Computed values

Q: What does mBEEF give for B8 barium oxide?
A: The calculated energy gap is 3.14 eV.
Experimentally, BaO (NaCl structure, Fm-3m) has a band gap of 3.98 eV (2 K, direct, at X).

Q: What does rev-vdW-DF2 give for the (100) face of ScGeSe [P4/nmm] (11.0 Å thick layer)?
A: The calculated energy gap is 0.00 eV.